Calculated properties

Calculations on B on Si's site next to a vacancy of C in 4H-SiC in P63mc (4H polytype, charge 0, spin 1/2, on the hexagonal site of C and the quasi-cubic site of Si, about Cs symmetry, nucleus: C with 4 Si at 1.87 to 1.88 Å, 1.88 Å from the atom with the most spin) with hybrid DFT (HSE06) yield an isotropic ¹³C hyperfine coupling a of 14.0 MHz, an axial ¹³C hyperfine coupling b (A∥ = a + 2b) of 3.59 MHz, a net spin on the atom (in its Voronoi cell) of 0.039 electrons, a net s spin on the atom (in its PAW sphere) of 0.002 electrons and a net p spin on the atom (in its PAW sphere) of 0.014 electrons.
Calculations on a lattice vacancy (V_C) in carbon in Fd-3m, cubic (charge -1, spin 3/2, about Td symmetry, nucleus: C with 4 C at 1.54 to 1.55 Å, 2.44 Å from the atom with the most spin, mean of 12 alike) with PBEsol on HSE06 geometries yield an isotropic ¹³C hyperfine coupling a of 10.2 MHz, an axial ¹³C hyperfine coupling b (A∥ = a + 2b) of 1.43 MHz and a net spin on the atom (in its Voronoi cell) of 0.033 electrons.